orthorhombic CsCuZrSe2S [Cmcm], (110) facet
functional: r2SCAN meta-GGA
surface energy γ: 0.41 J/m^2

TiTa3Re4 [R-3m], (01-15) surface
functional: r2SCAN meta-GGA
work function: 4.39 eV

KTl3F4 [P4/nmm], (113) surface
functional: r2SCAN+rVV10
surface energy γ: 0.29 J/m^2

monoclinic vanadyl arsenate (VO(AsO4)) [Cc], (111) facet
functional: r2SCAN+rVV10
surface energy γ: 0.86 J/m^2